Computed values

compound  space group  functional  remark  result
tetragonal Li2Sr2SSeF2  P4mm, no. 99  DFT-r2SCAN  doubtful  directional harmonic mean hole mass ⟨1/mh*⟩⁻¹ 0.892 mₑ
tetragonal NbTaAu5AgS8  P-4m2, no. 115  DFT-PBEsol  -  directional harmonic mean hole mass ⟨1/mh*⟩⁻¹ 0.503 mₑ; arithmetic mean of the Voigt and Reuss shear moduli 19.90 GPa; Young's modulus E in the Hill approximation 51.15 GPa; elastic modulus C11 68.46 GPa; elastic modulus C12 37.67 GPa; elastic modulus C13 17.26 GPa